Simulation summary

tetragonal TaPt$_{4}$ in I4/m, tetragonal was studied in r2SCAN+rVV10, where its shear modulus equals 100 GPa and its Young's modulus equals 270 GPa.
Within r2SCAN+rVV10, tetragonal niobium monoarsenide in I4$_{1}$md, tetragonal is found to have a formation energy of -0.82 eV per atom.
tetragonal ScMgIr$_{2}$ in P4/mmm, tetragonal was studied in r2SCAN, where its adsorption energy of NH3 by r2SCAN equals -0.98 eV.
Within r2SCAN+U, claudetite II (As2O3) in P21/c is found to have a calculated least direct gap of 4.53 eV and a calculated band gap with spin-orbit coupling of 4.34 eV. Measurements on it find a band gap of 4.0 eV (monoclinic).